[RPBE-D3//r2SCAN+rVV10] tBuOH adsorbed on α-cristobalite SiO2(101) with 4.9 single silanols per nm², non-dissociative adsorption, θ = 0.61 nm⁻² (remark: the same calculation in r2SCAN+rVV10 missed its lab check): E_slab+ads − E_slab − E_ads,free = -0.82 eV